Calculated properties

A fluorine-on-carbon substitution (F_{C}) in 4H-SiC (P63mc, No. 186) (quasi-cubic (k) C site, total magnetic moment 1 μB for q = 0 and 0 μB for q = -1, metastable configuration for q = -1) was studied in HSE06 (remark: such energies were too low in their lab check), where its vertical photoionization energy (electron release from charge -1) equals 0.54 eV and its vertical emission energy if radiative (hole capture at charge -1) equals 2.60 eV.
Rh self-diffusion along the coincidence interface of Rh(111) with bcc Ta(110) (6:5 coincidence cell, rotation angle 19.5°, Ta strained by -0.4% and -2.4%) was studied in r2SCAN (remark: this method missed its lab check; an idealized interface; metastable, as the host can rebuild around the defect), where its activation energy including any defect formation (along [-101]) equals 3.09 eV and its activation energy including any defect formation (along [1-21]) equals 3.11 eV.
Within rev-vdW-DF2, Mo((CH3)3CN)2(N(CH3)2)2 adsorbed on Si-terminated tetragonal MoSi2(112) precovered with 15.7 Si per nm² (periodic surface cell of 1.65 square nanometres) (remark: this method missed its lab check on clean surfaces; the surface itself rearranges; the layer rearranges into a lower form than its reference; the search may have missed a lower arrangement of the layer; the layer is metastable; it binds differently on the clean surface) is found to have a change in adsorption energy from the clean surface (positive if weaker) of 0.31 eV.
Within HSE06, Al on Hf's site in a stack of amorphous HfO2 between Ti3AlC(001) electrodes (2.9 Å from the electrode's outer plane at interface 1, at a site bonded to 1 Al + 5 O, 7.2×10¹³ per cm²) (remark: one site in one model; includes a wider rearrangement of the stack; another form of the defect shifts it differently; run without spin; only its sign was checked against measurements) is found to have a shift of the electron barrier (positive if the effective work function rises) of -0.23 eV.
Within ωB97M-V//ωB97X-D3(BJ), the gas-phase dissociation PCl2(OSiMe3)⁻ → PCl2⁻ + OSiMe3 (remark: not checked against measurements) is found to have a dissociation energy at 0 K of 3.72 eV.
Within r²SCAN ΔSCF, the fluorine-magnesium pair (F_{i}–Mg_{Zn}) in monoclinic ZnGaInO4 (P2/m, No. 10) (Ga and Zn ordered in rows, charge -1, atom: F with 1 Mg at 1.91 Å, 1 Ga at 1.95 Å, 1 Zn at 2.01 Å and 6 O at 2.32 to 2.48 Å, part of the defect) (remark: such values missed their lab check, which had only other elements) is found to have a core-level F 1s binding-energy shift (relative to F on O's site at charge +1) of -2.04 eV, an initial-state part of the F 1s shift (relative to F on O's site at charge +1) of -2.62 eV and a final-state (screening) part of the F 1s shift (relative to F on O's site at charge +1) of 0.58 eV.
Within B3LYP-D4/C-PCM with 12 explicit outer waters, aqueous [MoO2(C2H3O2)(C2H4O2)(OH)(H2O)] (octahedral, singlet, ligand bound by 2 carboxyl O, protonated at carboxyl O; ligand, in any protonation state: acetate) is found to have a mean bond length from Mo to the ligand's carboxyl O of 2.215 Å, a mean bond length from Mo to oxo of 1.699 Å, a mean bond length from Mo to hydroxide of 1.914 Å, a mean bond length from Mo to water of 2.274 Å, a number of hydrogen bonds donated to the outer waters of 3 and a number of hydrogen bonds accepted from the outer waters of 5.
Tricarbonyl(cycloheptatriene)molybdenum adsorbed on a full inhibitor layer of butylphosphonic acid (bound by BuPO3H2 + OH* → PC4H10O3* + H2O; 3.4 per nm²) on amorphous SiO2 with 4.1 OH/nm² (1.45 nm² periodic slab model) was studied in transition-state theory on rev-vdW-DF2//r²SCAN+rVV10 (remark: not checked against measurements; one patch of a glass that a learned potential made; the slab has a lower form; with estimated vibrations), where its log10 of the rate constant of molecular desorption in s⁻¹ (150 °C) equals 12.4.
ZnO (wurtzite), Be content 8.33% of cation sites ((0001) film, +1% epitaxial strain, one Zn44Be4O48 SQS supercell) was studied in r2SCAN (remark: not checked against measurements), where its lattice constant a equals 3.220 Å and its lattice constant c equals 5.086 Å.
Within PBE0-D3(BJ)/SMD//B3LYP-D4, the aqueous oxidation of the Si-Si bond of SiH3-SiH3 (a cluster model of silicon) by H2O2 with NH3 (3 further explicit waters, etchant at 1 mol/L, its parts already together, an alternative to the lowest path found, multistep oxidation) (remark: this method missed its lab check) is found to have a Gibbs energy barrier at 25 °C (largest rise from the reactants or any minimum reached first) of 79.6 kJ/mol.
Within PBEsol, monoclinic P21/c HfO2 with 6.25% cation-site Gd doping and 1.56% of O sites vacant for charge compensation (in-plane lattice fixed to the polar phase's (111) plane at 0% biaxial strain, most stable orientation of this phase, one Hf30Gd2O63 special quasirandom structure) (remark: not checked against measurements; the monoclinic phase is strongly distorted) is found to have a mean static permittivity (at fixed strain) of 24.7, a static permittivity normal to the film (at fixed strain, with its long axis at about 55° to the film's normal, its twofold axis at about 55° to the film's normal and the normal within its acute angle) of 22.7, a mean optical permittivity of 4.89, a lowest principal static permittivity (at fixed strain) of 16.9, a middle principal static permittivity (at fixed strain) of 23.2 and a highest principal static permittivity (at fixed strain) of 34.1.
A Si atom (in ClH2Si; bonded to 2 H and Cl, and to 3 Cu of the surface) of reacted SiH3Cl (split into ClH2Si (on Cu) and H (on Cu)) on bare Cu(111) (coverage 1.14 per nm²) was studied in r²SCAN ΔSCF on r²SCAN+rVV10 geometries (remark: not checked against measurements; other products may be lower), where its core-level Si 2p3/2 binding-energy shift (relative to Si bonded to 3 H and Cl in gaseous SiH3Cl, after adding the adsorbate-free surface's work function) equals -2.93 eV, its initial-state part of the Si 2p3/2 shift (relative to Si bonded to 3 H and Cl in gaseous SiH3Cl, after adding the adsorbate-free surface's work function) equals 0.56 eV and its final-state (screening) part of the Si 2p3/2 shift (relative to Si bonded to 3 H and Cl in gaseous SiH3Cl, after adding the adsorbate-free surface's work function) equals -3.49 eV.